Mo2SSe2Te [C2/m], sheet, 1 layer
functional: HSE06+D3
mean distance to the nearest neighbour: 2.480 Å
height between the outermost atoms: 3.572 Å
lattice constant a: 3.286 Å
lattice constant b: 5.672 Å

TiSnSSe3, neutral vacant Se site (site 5 of 6) in a sheet, cell size N_atoms = 36
functional: r2SCAN+rVV10
density of states within about 0.4 eV of the Fermi level: 0.195 states/eV per atom

Pt5B2 [C2/c]
functional: PET-OMat-S (machine-learned potential)
lowest optical phonon at the zone centre (negative if imaginary): 51.86 cm⁻¹

tetragonal LaRhAsF [P4/nmm, no. 129], (101) facet, 10.9 Å thick film
functional: OFR2
density of states within about 0.2 eV of the Fermi level: 0.324 states/eV per atom

La2LuScO6 [P-6m2], Cl substituting for O (next to 3 Lu), 1 in 24
functional: DFT (PBEsol)
net spin moment of the cell: 1 μB
largest spin moment on one atom: 0.059 μB

tetragonal Ta10MoWCo8 [I4/mmm, no. 139]
functional: SevenNet-l3i5 (machine-learned potential)
volume: 15.0 Å³/atom

orthorhombic Ta5B2Si [Fmmm, no. 69], In on the Si site, 1 out of 4
functional: DFT (r2SCAN)
density of states within about 0.4 eV of the Fermi level: 0.344 states/eV per atom

Pt5Ni [Cmmm]
functional: PBEsol+DMFT
largest lasting moment of a d shell in the paramagnet: 0.515 μB
largest instantaneous moment of a d shell: 1.075 μB
mass enhancement of the quasiparticles: 1.410